crystal & space group & case & functional & result \\
\hline
KTiCl3 & P63/mmc & - & r2SCAN meta-GGA & density of electronic states g(E) within roughly 0.2 eV on either side of the Fermi level 0.388 states/eV per atom; spin polarization ratio near the Fermi energy 85.43 %; maximum spin magnetic moment on a single atom 0.914 μ_B \\
VCrB$_{2}$ & Amm2, No. 38 & on the lattice of TiVB2 & r²SCAN+rVV10 & density of electronic states g(E) within roughly 0.2 eV on either side of the Fermi level 0.600 states/eV per atom; mean Fermi speed 3.150 10⁵ m/s \\
FeSi (iron monosilicide) & P6$_{3}$/mmc, No. 194 & started as wurtzite & DFT-LDA & density of electronic states g(E) within roughly 0.2 eV on either side of the Fermi level 1.261 states/eV per atom; mean Fermi speed 2.302 10⁵ m/s; spin polarization ratio near the Fermi energy -41.95 %; maximum spin magnetic moment on a single atom 1.026 μ_B \\
Sc4RuCo & I422 & at 4 GPa & TM & density of electronic states g(E) within roughly 0.2 eV on either side of the Fermi level 0.958 states/eV per atom \\
LaCu5 & F-43m & - & vdW-DF-cx & density of electronic states g(E) within roughly 0.2 eV on either side of the Fermi level 0.486 states/eV per atom \\
TaPt2S3Se3 & P3m1 & - & optB88-vdW & density of electronic states g(E) within roughly 0.2 eV on either side of the Fermi level 0.262 states/eV per atom \\
Sc$_{5}$Co$_{4}$Pd & P4/mmm, No. 123 & -1% biaxial strain in the (001) plane & DFT (PBEsol) & density of electronic states g(E) within roughly 0.2 eV on either side of the Fermi level 0.464 states/eV per atom; average of the two in-plane principal stresses (tension taken as positive) -2.187 GPa \\
Ru$_{2}$CuAl$_{6}$ & C2/m, No. 12 & +1.2% uniaxial strain along [100] & DFT (PBEsol) & density of electronic states g(E) within roughly 0.2 eV on either side of the Fermi level 0.214 states/eV per atom; E$_{strained}$ − E$_{unstrained}$ 1.152 meV/atom; uniaxial tensile stress (negative in compression) 2.266 GPa \\
MgRh$_{4}$CoGa$_{2}$ & P4/mmm, No. 123 & +2.4% shear strain between [001] and [110] & HISS & density of electronic states g(E) within roughly 0.2 eV on either side of the Fermi level 0.241 states/eV per atom; spin polarization ratio near the Fermi energy -1.42 %; maximum spin magnetic moment on a single atom 2.532 μ_B \\
LaPdP & P6$_{3}$/mmc, No. 194 & - & WC & density of electronic states g(E) within roughly 0.2 eV on either side of the Fermi level 0.316 states/eV per atom \\
LaYRu2CSi2 & Cm & - & HSE12 & density of electronic states g(E) within roughly 0.2 eV on either side of the Fermi level 0.241 states/eV per atom \\
Hf$_{2}$Nb$_{3}$Te$_{4}$ & Cm, No. 8 & - & r²SCAN+D3(BJ)-ATM & density of electronic states g(E) within roughly 0.2 eV on either side of the Fermi level 0.392 states/eV per atom \\
Nb$_{2}$Ti$_{3}$V$_{4}$ & P$\bar{3}$m1, No. 164 & +2% biaxial strain in the (0001) plane & MS-B86bl & density of electronic states g(E) within roughly 0.2 eV on either side of the Fermi level 1.114 states/eV per atom \\
CaYAg2Ga4 & Amm2 & - & DFT-LDA & density of electronic states g(E) within roughly 0.2 eV on either side of the Fermi level 0.340 states/eV per atom \\
RhCo$_{2}$ & Fd$\bar{3}$m, No. 227 & - & r2SCAN meta-GGA & density of electronic states g(E) within roughly 0.2 eV on either side of the Fermi level 0.700 states/eV per atom; spin polarization ratio near the Fermi energy -66.55 %; G$_{H}$ 97.99 GPa; VRH Young's modulus 257.1 GPa; C11 332.8 GPa; C12 174.8 GPa \\
Hf$_{4}$C$_{2}$AsSe & P$\bar{6}$m2, No. 187 & -2.25% biaxial strain in the (0001) plane, other dimensions held & DFT (PBEsol) & density of electronic states g(E) within roughly 0.2 eV on either side of the Fermi level 0.287 states/eV per atom; E$_{strained}$ − E$_{unstrained}$ 21.34 meV/atom; average of the two in-plane principal stresses (tension taken as positive) -9.992 GPa \\